First-principles data

Formula & Space group & Method & Result \\
\hline
(001)-oriented PdTeI2 surface & #2 & r2SCAN+rVV10 & surface energy 0.2 J/m2 \\
Bi2Se2S & R-3m & HSE06+D3 & calculated band gap 0.6 eV \\
Ba5NbN5 & #57 & r2SCAN meta-GGA & shear modulus 23 GPa; Young's modulus 63 GPa \\
Sc3Ga3Al & #63 & r2SCAN meta-GGA & density 4.60 g/cm³; energy above competing phases 51 meV/atom; cohesive energy 4.07 eV/atom; states at Fermi level 0.52 per eV per atom \\